Computed values

Zn5O4F2 (Cm), (401) surface; DFT-r2SCAN (remark: may be polar); surface energy: 0.71 J/m²
monoclinic Ir₄GaGe₃ (Pm); DFT-PBEsol; volume: 15.5 Å³ per atom
(0001) rhombohedral ZrRe₂ surface (R3̄m); DFT-r2SCAN; surface energy: 2.90 J/m²
(110) orthorhombic BeSnAs₂ surface (Pna2₁); DFT-r2SCAN (remark: may be polar); surface energy: 0.75 J/m²
(001) monoclinic Ca₄TeO₇ surface (P2₁); DFT-r2SCAN; ionization potential: 4.70 eV
PrRu2Si2 (P4/nmm), (103) surface; DFT-r2SCAN; work function: 4.00 eV
orthorhombic YAlSi (Cmcm), point defect Hᵢ; DFT-r2SCAN (remark: in a cell of 12 atoms); binding energy of one added H atom: -0.18 eV; volume that one added H atom takes up: 2.2 Å³
CaSc8Pt10 (I4/m); DFT-r2SCAN; net magnetic moment: 0.00 μB per atom
monoclinic Sr₂₆Zn₁₂HfO₄₀ (Cm); DFT-r2SCAN; net magnetic moment: 0.00 μB per atom
(110) orthorhombic Cu₃VTe₂S₂ surface (Cmm2), against: TiO2; band alignment (HSE06, as a correction to r²SCAN+rVV10); barrier for electrons from rutile TiO2 by HSE06 at the most stable face: 1.64 eV; barrier for holes from rutile TiO2 by HSE06: -3.79 eV; limiting barrier from rutile TiO2 by HSE06: -3.79 eV
rhombohedral MnGa₂O₄ (R3̄); r²SCAN+U; shear modulus: 28 GPa; Young's modulus: 78 GPa
monoclinic Co₂GeAs₅ (C2/m); DFT-r2SCAN; formation energy: -0.19 eV per atom
rhombohedral Rb₁₅Ga(BF₄)Br₁₂Cl₃ (R3m); DFT-HSE06; calculated band gap: 4.88 eV
NaInGe2 (C2221); r²SCAN+rVV10; net magnetic moment: 0.00 μB per atom
monoclinic Y₁₅CuTi₁₅MoO₅₆ (C2); DFT-r2SCAN; volume: 11.7 Å³ per atom
(001) orthorhombic Ti₂AuN surface (Cmcm); DFT-r2SCAN; work function: 3.98 eV